DFT results

reduced-density amorphous InGaZnO4 (ρ = 5.53 g cm⁻³), In atom (with a share of the trapped electrons; neighbours O at 2.14, 2.18, 2.18 and 2.59 Å; nearest metal Zn at 2.64 Å; 2.88 Å from the defect) at an O vacancy holding one H (charge -1; as H on metal; the missing O was bonded to 1 Ga and 2 Zn; nearest metals Ga at 1.8 Å, Zn at 2.1 Å, Zn at 2.6 Å, In at 2.9 Å and Ga at 3.1 Å) by DFT (r2SCAN) (remark: not checked against measurements; a learned potential made the glass; the structure isn't a minimum in HSE06; it may ionize in a larger cell; metals trap two of the electrons, and in HSE06 such forms are almost never as stable as charge +1; includes a lasting rearrangement of the glass; without the cell's charged background, about 0.2 eV higher per unit of positive charge; with the core hole its sign may differ) -> initial-state contribution to the In 1s binding energy shift from the average over In atoms in the defect-free film -0.06 eV, In 1s BE shift (initial state only, same atom, defective minus pristine) 0.03 eV